formula	space group	functional	SOC-corrected r2SCAN band gap [eV]	observed
Na3PaS4	Cmmm	r2SCAN + SOC	1.63	-
ZnC2H6	P21/c	r2SCAN + SOC	4.69	-
CeCl6Na2	R-3	r2SCAN + SOC	1.86	-
C12H15NO2	P21	r2SCAN + SOC	4.47	-
cadmium cyanamide (CdCN2)	R-3m	r2SCAN + SOC	2.77	-
BaO10Si3Y2	P21/m	r2SCAN + SOC	5.63	-
AsBa2NZn	P21/m	r2SCAN + SOC	0.90	-
Au2RbSbSe4	I222	r2SCAN + SOC	0.75	-
CsP2RhS7	C2	r2SCAN + SOC	1.55	-
calcium silicon nitride (CaSiN2)	P21/c	r2SCAN + SOC	4.23	CaSiN2 (orthorhombic, Pbca): optical gap = 4.16 eV (powder, diffuse reflection spectrum)
Cl2O2Pb2Sr	C2/m	r2SCAN + SOC	2.68	-
Ag3Sn2Si3P6	I-43m	r2SCAN + SOC	0.35	-
Hg2Se4Si	I-4	r2SCAN + SOC	1.13	-
RbThSe2Cl	P21/m	r2SCAN + SOC	2.81	-
K2Sc2P2O	I4/mmm	r2SCAN + SOC	0.11	-
Ba3Lu2O9U	P-3m1	r2SCAN + SOC	1.54	-
B2HfLi2O6	P-3	r2SCAN + SOC	5.70	-
Ag2HgSeSiTe3	Cm	r2SCAN + SOC	0.44	-
C20H26Cl6N6O4Pu	P-1	r2SCAN + SOC	0.30	-
C4H12F2Ga2N2O8P2	P-1	r2SCAN + SOC	5.59	-
C2H10K4N2OPbSe4	P-1	r2SCAN + SOC	1.65	-
Br5Rb2STa	I4mm	r2SCAN + SOC	1.87	-
Pb4O(BO3)(PO4)	P21/c	r2SCAN + SOC	3.02	-
trigonal thallium molybdate	-	r2SCAN + SOC	3.26	-